DFT results

## F-terminated bixbyite In2O3(111) (3.4 F nm⁻²), ligand transfer F* + Sn(acac)2 → acac* + SnF(acac), which hands acac to a top In atom (originally bonded to 3 O and 3 F), in-plane supercell area: 1.78 nm2
r²SCAN+rVV10 results
remark: not checked against measurements; the product has a lower form
reaction energy from the separated reactants to the separated products: -0.06 eV
ΔE_des of the gaseous product: 2.00 eV

## Zr2Al2O7 in non-crystalline form, reaction Zr-O + H2O → Zr-OH + H-O of one molecule with one Zr-O bond, minimum encountered when sampling such bonds
rev-vdW-DF2 on r²SCAN+rVV10 geometries results
remark: the same calculation in r2SCAN+rVV10 missed its lab check on reaction energies; a learned potential made the glass; the search is unsure in glasses with a metal
E(product) − E(empty glass) − E(free molecule): -0.80 eV

## fragmentation of adsorbed SiHCH3 into CH3 and SiH adspecies on Si-terminated Mo3Si(110)
r²SCAN+rVV10//rev-vdW-DF2 results
remark: not checked against measurements
ΔE_rxn (species adsorbed separately): 0.38 eV

## reaction Mo(PhEt)* → Mo* + PhEt* on Mo(110) precovered with 8.0 O per nm², 1.12 nm² cell, PhEt: ethylbenzene
rev-vdW-DF2 results
remark: this method puts whole depositions too far uphill; the layer rearranges into a higher form than its reference, and a lower one may exist
ΔE_rxn (species adsorbed separately): 0.29 eV

## amorphous SiO2 film surface with an areal OH density of 4.1/nm², reaction OH* + benzotriazole → C6H4N3* + H2O, 1.45 nm² periodic slab model
optB88-vdW//r²SCAN+rVV10 results
remark: not checked against measurements; one patch of a glass that a learned potential made; the slab has a lower form
ΔE, separated reactants → adsorbed products: -0.62 eV
reaction energy from the separated reactants to the separated products: -0.02 eV
energy required to desorb the gaseous product: 0.60 eV

## H-transfer step from adsorbed (CH3)3CNH2 to the Rh(111) surface, (CH3)3CNH2* → CH3C(CH2)(CH3)NH2* + H*
optB88-vdW//rev-vdW-DF2 results
remark: not checked against measurements
ΔE_rxn (species adsorbed separately): 0.07 eV

## reaction of Al(CH3CH(CH2)CH3)3Br* with ScBr2* to give Al(CH3CH(CH2)CH3)2Br* and Sc(CH3CH(CH2)CH3)Br2* on the Al/Sc-terminated (111) surface of Al3Sc
r²SCAN+rVV10//rev-vdW-DF2 results
remark: this method puts whole depositions too far uphill
ΔE_rxn (species adsorbed separately): -0.85 eV

## clean Cu(111) surface, reaction HfCp(NMe2)3 → C11H22HfN3* + H* (by C-H scission; HfCp(NMe2)3 = (cyclopentadienyl)tris(dimethylamido)hafnium) at a full inhibitor layer of CF3COOH (bound by CF3COOH → C2O2F3* + ½ H2; 6.1 per nm²), 1.48 nm² periodic slab model
rev-vdW-DF2//r²SCAN+rVV10 results
remark: not checked against measurements; a surface atom is drawn up, over an unknown barrier; the inhibitors move aside, over an unknown barrier
ΔE, separated reactants → adsorbed products: 1.28 eV

## surface reaction C2H5(ads) + O(ads) → CH3CH(ads) + OH(ads) on Ru(10-11)
optB88-vdW//rev-vdW-DF2 results
remark: not checked against measurements
ΔE_rxn (species adsorbed separately): 0.12 eV

## dissociation of adsorbed SiF2I into adsorbed SiF2 and adsorbed I on the Si-terminated (021) surface of C49-TiSi2 (indexed with a < c < b)
optB88-vdW//rev-vdW-DF2 results
remark: not checked against measurements; a pose with a barely broken bond is lower
ΔE_rxn (species adsorbed separately): -0.62 eV

## amorphous Si28B6P4O75 (BPSG, 3 B : 2 P : 14 Si), reaction Si-O + HF → Si-F + H-O of one molecule with one Si-O bond, for cleavage of one 1.63 Å bond selected for a low transition-state energy, where the attacked Si has 4 O neighbors and the departing O has 2 Si neighbors, with an Si–O–Si angle of 126°
r²SCAN+rVV10 results
remark: this method missed its lab check on reaction energies; the glass is a bond-switching model
E(product) − E(empty glass) − E(free molecule): -0.36 eV

## B–H bond scission in adsorbed BH to give adatoms on fluorine-precovered Ir(211) (14.6 F atoms/nm²), periodic surface cell of 1.09 square nanometres
r²SCAN+rVV10//rev-vdW-DF2 results
remark: not checked against measurements; the layer rearranges into a higher form than its reference, and a lower one may exist; an adsorbed state may be short-lived; the layer has a lower arrangement that the search missed; the products may have a lower form, or attract
ΔE_rxn (species adsorbed separately): 0.98 eV